formula; case; functional; remark; lg of the substrate-to-substrate uptake rate ratio, Cu(111) divided by SiO2, T = 150 °C; lg of the substrate-to-substrate uptake rate ratio, Cu(111) divided by SiO2, T = 250 °C
clean (111) surface of copper in comparison with amorphous SiO2 bearing 4.1 OH per square nanometer; "initial uptake of pentakis(dimethylamido)tantalum after the inhibitor bis(dimethylamino)dimethylsilane (100 Pa; a layer with a one-molecule gap in each cell wherever it stays), precursor gas at 10 Pa"; transition-state theory on rev-vdW-DF2//r2SCAN+rVV10 (no better than guessing on published processes); "this method missed its lab check on sticking probabilities; first steps on ideal surfaces, not a film's selectivity; one patch of a glass that a learned potential made; the slab has a lower form; this approach missed its lab check on selectivity; uptake on Cu(111) may be too high; uptake on SiO2 may be too high"; 2.0; 1.6